crystal & space group & case & functional & remark & result \\
\hline
reaction Ni(CO)4* → Ni(CO)3* + CO* on Al/Ni-terminated NiAl(110) precovered with 4.3 C2H5 per nm² & - & 0.94 nm² cell & r²SCAN+rVV10//rev-vdW-DF2 & the same calculation in rev-vdW-DF2 missed its lab check on clean surfaces' barriers; the layer rearranges into a higher form than its reference, and a lower one may exist & activation barrier from the adsorbed reactant 0.33 eV; energy of the transition state relative to the gas-phase reactant -0.25 eV \\
(111)-oriented bixbyite In$_2$O$_3$ with a clean surface & - & reaction In* + Hhfac(g) → In(hfac)* + H* (on O) at a top In atom (originally bonded to 5 O), 1.78 nm² cell & RPBE//r²SCAN+rVV10 & not checked against measurements; a state may be metastable & reaction energy of the ligand's uptake -0.18 eV \\
amorphous HfF$_4$ model & - & reaction Hf(HCOO)3* + F* + HCOOH(g) → Hf(HCOO)4* + HF(g) at a top Hf atom (originally bonded to 6 F), 1.39 nm² cell & ωB97M-V//r²SCAN+rVV10 & not checked against measurements; one site of one small amorphous model & reaction energy of the ligand's uptake -0.03 eV \\
amorphous In-Ga-Zn oxide (In:Ga:Zn = 1:1:2) & - & In atom (bonded to 5 O; 3.50 Å from the defect) at interstitial H (charge -1; as a hydroxyl; nearest metals Zn at 2.4 Å, Zn at 2.5 Å, In at 2.7 Å, Zn at 2.8 Å and Zn at 3.3 Å) & r²SCAN & such values missed their lab check, which had only other elements; a learned potential made the glass; metals trap two of the electrons, and in HSE06 such forms are almost never as stable as charge +1; includes a lasting rearrangement of the glass & quadrupole coupling C_Q of ¹¹⁵In 268 MHz; field-gradient asymmetry η 0.20 \\
gaseous NiI2 & - & 10 Pa in 100 Pa of N2 & unimolecular rate theory on ωB97M(2)//PBE0-D3(BJ) & the same calculation in ωB97M-V missed its lab check on main-group rates; spin-orbit coupling is treated only roughly & log10 of an upper bound on the total one-step unimolecular decomposition rate in s⁻¹ (100 °C) -19.8; log10 of an upper bound on the total one-step unimolecular decomposition rate in s⁻¹ (200 °C) -13.5; log10 of an upper bound on the total one-step unimolecular decomposition rate in s⁻¹ (300 °C) -9.4; log10 of an upper bound on the total one-step unimolecular decomposition rate in s⁻¹ (400 °C) -6.6; temperature at which an upper bound on the total one-step unimolecular decomposition rate reaches 0.01 s⁻¹ 680 °C \\
gaseous OsF2⁺ & - & sextet, cation of: osmium difluoride & B2GP-PLYP-D3(BJ)//ωB97X-D3(BJ) & - & electronic energy of the quartet relative to the sextet 0.30 eV \\
low-k organosilicate glass (SiCOH) with a 2:3 CH3:Si ratio (Si$_{27}$C$_{18}$O$_{45}$H$_{54}$ supercell) & - & one HCl molecule, at one cell's bottleneck, centred 1.39 Å from the nearest atom of the undisturbed glass, closest contact H to O 1.99 Å, at the transition state & r²SCAN+rVV10 & the glass is a bond-switching model & Bader charge of the molecule -0.01 e; bond length in the molecule 1.300 Å; largest displacement of an atom of the glass 2.07 Å; strain energy of the glass 0.69 eV; strain energy that stays once the gas is removed 0.15 eV \\
one Ni adatom on free-standing monolayer 1H-MoS$_2$ with two S vacancies, one per face at the closest possible separation, under 6% biaxial tensile strain & - & at the transition state for passing through & r²SCAN+rVV10 & the saddle is unconfirmed; a lower path may be missing & distance from the sheet's mid-plane 0.23 Å; Bader charge of Ni -0.51 e; Hirshfeld moment of Ni 0.01 μB; net spin moment 2 μB; shortest Ni-Mo distance 2.27 Å; deformation energy of the sheet 0.43 eV \\
cubic Sc2O3 & Ia-3 & F on O's site, charge +1, atom: Sc with 5 O at 2.03 to 2.14 Å and 1 F at 2.25 Å, 2.3 Å from the defect & r²SCAN ΔSCF & such values missed their lab check, which had only other elements & core-level Sc 2p binding-energy shift (relative to the same site in the perfect crystal) 0.47 eV; core-level Sc 2p binding-energy shift (relative to the mean over Sc's sites in the perfect crystal) 0.44 eV; initial-state part of the Sc 2p shift (relative to the same site in the perfect crystal) 0.44 eV; final-state (screening) part of the Sc 2p shift (relative to the same site in the perfect crystal) 0.03 eV \\
the reaction TaF5* + SiCl3* → TaF4* + SiCl3F* on Si-terminated TaSi2(10-12) & - & - & harmonic transition-state theory on RPBE//rev-vdW-DF2 & further bonds break past the saddle & log10 of the forward rate constant in s⁻¹ (200 °C, per site at unit coverages) -1.0; log10 of the forward rate constant in s⁻¹ (300 °C, per site at unit coverages) 1.2; log10 of the forward rate constant in s⁻¹ (400 °C, per site at unit coverages) 2.8; log10 of the backward rate constant in s⁻¹ (300 °C, per site at unit coverages) 0.6 \\
bare monoclinic ZrO2(-111) & - & ligand transfer O* + NbCl5 → O-NbCl4* + Cl*, which hands Cl to a top Zr atom (originally bonded to 6 O), 1.33 nm² cell & rev-vdW-DF2//r²SCAN+rVV10 & not checked against measurements; a higher saddle may lie on the way & activation barrier (from the adsorbed state) 0.38 eV; transition-state energy (relative to the separated reactants) -2.49 eV; reverse barrier 0.57 eV \\
wurtzite-structure GaN with 41.7% of its cation sites occupied by Sc & - & (0001) film at 0% biaxial strain, one quasi-random Ga28Sc20N48 cell, uniform polarization reversal through the layered hexagonal structure & GGA-PBEsol & the same calculation in r2SCAN+rVV10 missed its lab check; real films switch at far lower fields & intrinsic coercive field from the path's steepest slope (forward) 19.6 MV/cm; intrinsic coercive field from the path's steepest slope (backward) 19.5 MV/cm \\
t-phase ZrO$_2$ (P42/nmc) with 12.5% La (cation-site basis) and 3.12% compensating O vacancies (O-site basis) & - & clamped to the polar phase's (001) plane at 0% biaxial strain, in its own lowest orientation, one quasi-random Zr28La4O62 cell & r²SCAN+rVV10 & this method missed its lab check; the tetragonal cell is distorted, and is tetragonal only on average; functionals disagree widely & mean static permittivity (at fixed strain) 100.4; static permittivity normal to the film (at fixed strain, with its fourfold axis in the film's plane) 81.9; lowest principal static permittivity (at fixed strain) 23.7; middle principal static permittivity (at fixed strain) 59.0; highest principal static permittivity (at fixed strain) 218.5 \\
gaseous CaCl2⁻ & - & doublet, anion of: calcium dichloride & ωB97X-D3(BJ) & - & Hirshfeld charge on the Ca atom 0.03 e; Hirshfeld charge on each Cl atom -0.51 e; Hirshfeld spin population on the Ca atom 0.96; Hirshfeld spin population on each Cl atom 0.02 \\
reaction BCl$_2$(OH)(g) + e⁻ → BCl$_2$⁺(g) + OH(g) + 2e⁻ & - & - & CCSD(T)//ωB97X-D3(BJ) & not checked against measurements & thermochemical threshold energy at 0 K 13.64 eV \\
t-phase ZrO$_2$ (P42/nmc) with 12.5% Dy (cation-site basis) and 3.12% compensating O vacancies (O-site basis) & - & stress-free, one quasi-random Zr28Dy4O62 cell & GGA-PBEsol & not checked against measurements & mean optical permittivity 5.42 \\
single Ru adatom supported on a WS$_2$ monolayer sheet & - & - & r²SCAN+rVV10 & - & distance to the nearest S atom (at its lowest site) 2.26 Å; height above the clean surface's outermost atom (at its lowest site) 1.21 Å; Bader charge (at its lowest site) 0.38 e; magnitude of its Hirshfeld spin moment (at its lowest site) 1.39 μB \\
methylated amorphous SiO2 (a model of SiOCH), with 2.8 Si-CH3 and 1.4 OH per nm² & - & RuO4 adsorbed on a full inhibitor layer of pivalic acid (bound by tBuCOOH + OH* → C5H9O2* + H2O; 0.7 per nm²), 1.45 nm² cell, gas at 10 Pa & transition-state theory on HSE06-D3(BJ)//r²SCAN+rVV10 & not checked against measurements; one patch of a glass that a learned potential made; the slab may have a lower form; with estimated vibrations & log10 of the equilibrium fractional coverage by the intact molecule, ignoring reactions (250 °C) -5.7 \\
hydrolysis of the Si–F bond in SiH(SiH$_3$)$_2$–F (a cluster model of halogen-etched silicon) in aqueous solution & - & 3 further explicit waters, in pure water, associative path & DLPNO-CCSD(T)/CBS//B3LYP-D4 plus ωB97M-V/SMD solvation & this method missed its lab check; the change with temperature is unreliable & log10 of the Eyring rate per bond in s⁻¹ (80 °C, in pure water) -1.4; log10 of the Eyring rate per bond in s⁻¹ (160 °C, in pure water) -0.4 \\
isolated neutral C–Ne atom pair & - & lowest electronic state found, relative to the separate atoms & scalar-relativistic r²SCAN & not checked against measurements & interaction energy (0.7 Å apart) 53.55 eV; interaction energy (0.8 Å apart) 30.72 eV; interaction energy (0.9 Å apart) 18.23 eV; interaction energy (1 Å apart) 11.24 eV; interaction energy (1.1 Å apart) 7.217 eV; interaction energy (1.2 Å apart) 4.796 eV \\
amorphous In-Ga-Zn-O (In:Ga:Zn = 5:1:6) & - & O atom (bonded to 2 In and 2 Zn; 2.62 Å from the defect) at an O vacancy holding two H (charge +2; as one H on metal and a hydroxyl; the missing O was bonded to 2 In and 1 Ga; nearest metals Ga at 1.7 Å, In at 2.1 Å, Zn at 3.2 Å, In at 3.3 Å and Zn at 3.4 Å) & LAK on r²SCAN geometries & such values missed their lab check; a learned potential made the glass; the sign means little, as η is near 1 & quadrupole coupling C_Q of ¹⁷O -1.95 MHz \\
initially bare NiO(100) after substitution of 5.8 O per nm², each by 2 Cl & - & 1.38 nm² cell & r²SCAN+rVV10 & a rebuilt layer, which a real surface needn't reach & number of broken back bonds in the cell 7 \\
perovskite SrTiO3 with 4 Ba for Sr in 8 formula units & - & one quasi-random cell, (001) film at 0% biaxial strain, space group Cc & r²SCAN+rVV10 & not checked against measurements; for one orientation of the dopants & effective coordination number of Ba 11.9; largest displacement of Ba from its ideal site 0.07 Å; mean bond length of Ti 1.955 Å; shortest bond of Ti 1.879 Å; effective coordination number of Ti 5.6; largest displacement of Ti from its ideal site 0.15 Å \\
Ru$_2$Si & Pnma, #62 & freestanding 0.45-nm-diameter nanowire oriented along the [010] direction, 5 atoms per repeat, as Ru3Si2, 300 K, current along the wire & r²SCAN & not checked against measurements; magnetic here, unlike the bulk, perhaps spuriously; a lower magnetic state may have been missed & ballistic conductance (Fermi level shifted by -0.2 eV) 1.05 G₀; ballistic conductance (Fermi level shifted by -0.1 eV) 1.48 G₀; ballistic conductance (Fermi level shifted by +0.1 eV) 1.78 G₀; ballistic conductance (Fermi level shifted by +0.2 eV) 2.10 G₀ \\